{"formula": "cubic VCrFe2(1 1 0) slab", "sg": "F-43m, no. 216", "case": "8.0 Å film", "xc": "PBEsol", "average nearest-neighbour interatomic distance [angstrom]": 2.364, "z_max − z_min of the slab's atomic positions [angstrom]": 5.984, "shortest nearest-neighbor distance [angstrom]": 2.319}
{"formula": "trigonal Al4N2PAs(11-20) slab", "sg": "P3m1, no. 156", "case": "7.0 Å film", "xc": "r2SCAN", "average nearest-neighbour interatomic distance [angstrom]": 2.013, "z_max − z_min of the slab's atomic positions [angstrom]": 6.717, "shortest nearest-neighbor distance [angstrom]": 1.770}
{"formula": "tetragonal ordered Rb0.8K0.2F(1 1 0) slab", "sg": "I4/m, no. 87", "case": "12.4 Å film", "xc": "HSE06", "average nearest-neighbour interatomic distance [angstrom]": 2.715, "z_max − z_min of the slab's atomic positions [angstrom]": 11.20, "shortest nearest-neighbor distance [angstrom]": 2.624}
{"formula": "Mn2ZnC", "case": "(11-20)-cut slab, about 8 Å thick (on the ordered crystal's own axes), with Cu for the outermost Mn", "xc": "PBEsol", "average nearest-neighbour interatomic distance [angstrom]": 2.030, "vertical height h between the lowest and highest atoms [angstrom]": 6.959, "substituent–host nearest-neighbor distance in the film [angstrom]": 1.946}
{"formula": "CdHg2S3", "sg": "Cc", "case": "(010) surface, 12.4 Å film", "xc": "HSE06", "average nearest-neighbour interatomic distance [angstrom]": 2.498, "z_max − z_min of the slab's atomic positions [angstrom]": 10.79, "shortest nearest-neighbor distance [angstrom]": 2.468}
{"formula": "orthorhombic zinc metavanadate(1 1 0) slab", "sg": "Amm2, no. 38", "case": "5.6 Å film", "xc": "PBEsol", "average nearest-neighbour interatomic distance [angstrom]": 1.705, "z_max − z_min of the slab's atomic positions [angstrom]": 4.477, "shortest nearest-neighbor distance [angstrom]": 1.573}
{"formula": "Ca8RhAg2", "sg": "C2/m", "case": "(110) surface, 10.0 Å film", "xc": "r2SCAN", "average nearest-neighbour interatomic distance [angstrom]": 2.950, "z_max − z_min of the slab's atomic positions [angstrom]": 9.551, "shortest nearest-neighbor distance [angstrom]": 2.800}
{"formula": "cubic MgAuSb(1 1 0) slab", "sg": "F-43m, no. 216", "case": "6.8 Å film", "xc": "r2SCAN", "average nearest-neighbour interatomic distance [angstrom]": 2.720, "z_max − z_min of the slab's atomic positions [angstrom]": 5.062, "shortest nearest-neighbor distance [angstrom]": 2.614}
{"formula": "hexagonal SrNi3Ge2(10-10) slab", "sg": "P63/mmc, no. 194", "case": "3.5 Å film", "xc": "r2SCAN", "average nearest-neighbour interatomic distance [angstrom]": 2.433, "z_max − z_min of the slab's atomic positions [angstrom]": 2.747, "shortest nearest-neighbor distance [angstrom]": 2.204}
{"formula": "tetragonal Cs2CdGeTe4(1 0 0) slab", "sg": "I-42m, no. 121", "case": "9.0 Å film", "xc": "HSE06", "average nearest-neighbour interatomic distance [angstrom]": 2.921, "z_max − z_min of the slab's atomic positions [angstrom]": 7.513, "shortest nearest-neighbor distance [angstrom]": 2.596}
{"formula": "hexagonal LaNi3Si2(10-10) slab", "sg": "P63/mmc, no. 194", "case": "10.2 Å film", "xc": "r2SCAN", "average nearest-neighbour interatomic distance [angstrom]": 2.402, "z_max − z_min of the slab's atomic positions [angstrom]": 8.929, "shortest nearest-neighbor distance [angstrom]": 2.166}
{"formula": "hexagonal Zr3IrGa5(10-10) slab", "sg": "P-62m, no. 189", "case": "11.5 Å film", "xc": "r2SCAN", "average nearest-neighbour interatomic distance [angstrom]": 2.615, "z_max − z_min of the slab's atomic positions [angstrom]": 10.14, "shortest nearest-neighbor distance [angstrom]": 2.520}
{"formula": "BeCN2", "sg": "I-4m2", "case": "(100) surface, 11.8 Å film", "xc": "HSE06", "average nearest-neighbour interatomic distance [angstrom]": 1.333, "z_max − z_min of the slab's atomic positions [angstrom]": 10.83, "shortest nearest-neighbor distance [angstrom]": 1.171}
{"formula": "trigonal dicobalt nitride(11-20) slab", "sg": "P-31m, no. 162", "case": "6.9 Å film", "xc": "PBEsol", "remark": "doubtful", "average nearest-neighbour interatomic distance [angstrom]": 1.820, "z_max − z_min of the slab's atomic positions [angstrom]": 5.734, "shortest nearest-neighbor distance [angstrom]": 1.772}
{"formula": "tetragonal NiCu(0 0 1) slab", "sg": "I41/amd, no. 141", "case": "15.7 Å film", "xc": "PBEsol", "average nearest-neighbour interatomic distance [angstrom]": 2.451, "z_max − z_min of the slab's atomic positions [angstrom]": 13.95, "shortest nearest-neighbor distance [angstrom]": 2.403}
{"formula": "orthorhombic MgLa2(0 0 1) slab", "sg": "Cmcm, no. 63", "case": "8.6 Å film", "xc": "r2SCAN", "average nearest-neighbour interatomic distance [angstrom]": 3.413, "shortest nearest-neighbor distance [angstrom]": 3.339}
{"formula": "tetragonal Fe4CoPd2Ni(1 1 0) slab", "sg": "P4mm, no. 99", "case": "7.5 Å film", "xc": "PBEsol", "average nearest-neighbour interatomic distance [angstrom]": 2.446, "z_max − z_min of the slab's atomic positions [angstrom]": 5.789, "shortest nearest-neighbor distance [angstrom]": 2.314}
{"formula": "monoclinic ordered Ga0.4Al0.6As0.2Sb0.8(0 1 0) slab", "sg": "Cm, no. 8", "case": "8.6 Å film", "xc": "HSE06", "average nearest-neighbour interatomic distance [angstrom]": 2.570, "z_max − z_min of the slab's atomic positions [angstrom]": 7.114, "shortest nearest-neighbor distance [angstrom]": 2.427}
{"formula": "KLiZnTe2", "sg": "C2/m", "case": "(110) surface, 8.3 Å film", "xc": "PBEsol", "average nearest-neighbour interatomic distance [angstrom]": 2.729, "z_max − z_min of the slab's atomic positions [angstrom]": 8.310, "shortest nearest-neighbor distance [angstrom]": 2.400}
{"formula": "tetragonal Sr2MgAu(1 1 0) slab", "sg": "P4/mmm, no. 123", "case": "16.1 Å film", "xc": "r2SCAN", "average nearest-neighbour interatomic distance [angstrom]": 3.287, "z_max − z_min of the slab's atomic positions [angstrom]": 13.78, "shortest nearest-neighbor distance [angstrom]": 3.123}
{"formula": "orthorhombic Ti5NbAl6(0 0 1) slab", "sg": "Immm, no. 71", "case": "17.8 Å film", "xc": "r2SCAN", "average nearest-neighbour interatomic distance [angstrom]": 2.791, "z_max − z_min of the slab's atomic positions [angstrom]": 15.88, "shortest nearest-neighbor distance [angstrom]": 2.764}
{"formula": "trigonal MgGeSb2(11-20) slab", "sg": "P3m1, no. 156", "case": "6.6 Å film", "xc": "r2SCAN", "average nearest-neighbour interatomic distance [angstrom]": 2.652, "z_max − z_min of the slab's atomic positions [angstrom]": 5.178, "shortest nearest-neighbor distance [angstrom]": 2.488}
{"formula": "monoclinic ordered InGaS2.5Se0.5(1 0 0) slab", "sg": "C2, no. 5", "case": "4.6 Å film", "xc": "HSE06", "average nearest-neighbour interatomic distance [angstrom]": 2.411, "z_max − z_min of the slab's atomic positions [angstrom]": 3.153, "shortest nearest-neighbor distance [angstrom]": 2.310}
{"formula": "Pd4Ag3", "case": "(101) film, about 8 Å thick ({771} on the underlying cubic axes), with Mg for the outermost Ag", "xc": "PBEsol", "average nearest-neighbour interatomic distance [angstrom]": 2.676, "vertical height h between the lowest and highest atoms [angstrom]": 7.481, "substituent–host nearest-neighbor distance in the film [angstrom]": 2.583}
{"formula": "tetragonal W5RuPt4(1 1 0) slab", "sg": "P4/mmm, no. 123", "case": "7.7 Å film", "xc": "r2SCAN", "average nearest-neighbour interatomic distance [angstrom]": 2.625, "z_max − z_min of the slab's atomic positions [angstrom]": 5.816, "shortest nearest-neighbor distance [angstrom]": 2.563}
{"formula": "cubic Sr2MgSn(1 1 0) slab", "sg": "Fm-3m, no. 225", "case": "17.0 Å film", "xc": "r2SCAN", "average nearest-neighbour interatomic distance [angstrom]": 3.449, "z_max − z_min of the slab's atomic positions [angstrom]": 14.87, "shortest nearest-neighbor distance [angstrom]": 3.397}
{"formula": "SrInN", "case": "(100) film, about 10 Å thick (on the ordered crystal's own axes), with Li for the outermost In", "xc": "PBEsol", "average nearest-neighbour interatomic distance [angstrom]": 2.119, "vertical height h between the lowest and highest atoms [angstrom]": 7.900, "substituent–host nearest-neighbor distance in the film [angstrom]": 1.825}
{"formula": "tetragonal Ir2Co3(1 1 0) slab", "sg": "I4/mmm, no. 139", "case": "3.7 Å film", "xc": "PBEsol", "average nearest-neighbour interatomic distance [angstrom]": 2.355, "z_max − z_min of the slab's atomic positions [angstrom]": 1.724, "shortest nearest-neighbor distance [angstrom]": 2.293}
{"formula": "orthorhombic Pt5NiGe3(0 1 0) slab", "sg": "Amm2, no. 38", "case": "5.8 Å film", "xc": "r2SCAN", "average nearest-neighbour interatomic distance [angstrom]": 2.471, "z_max − z_min of the slab's atomic positions [angstrom]": 3.742, "shortest nearest-neighbor distance [angstrom]": 2.466}
{"formula": "tetragonal CaIrPtSi2(1 0 0) slab", "sg": "P4/nmm, no. 129", "case": "6.1 Å film", "xc": "r2SCAN", "average nearest-neighbour interatomic distance [angstrom]": 2.518, "z_max − z_min of the slab's atomic positions [angstrom]": 4.228, "shortest nearest-neighbor distance [angstrom]": 2.338}
{"formula": "FeB4", "sg": "Pnnm", "case": "(010) surface, 7.9 Å film", "xc": "PBEsol", "average nearest-neighbour interatomic distance [angstrom]": 1.740, "z_max − z_min of the slab's atomic positions [angstrom]": 7.308, "shortest nearest-neighbor distance [angstrom]": 1.628}
{"formula": "monoclinic Pd2Au8Al(1 0 0) slab", "sg": "C2/m, no. 12", "case": "20.7 Å film", "xc": "r2SCAN", "average nearest-neighbour interatomic distance [angstrom]": 2.761, "z_max − z_min of the slab's atomic positions [angstrom]": 19.56, "shortest nearest-neighbor distance [angstrom]": 2.623}